Within rMS-RPBEl, ordered Sn3Te0.5Se0.5 [Pmmm] (superlattice with a 1 + 1 repeat) (remark: doubtful) is found to have an electronic DOS in a window of about ±0.4 eV centered on the Fermi energy of 0.457 states/eV per atom.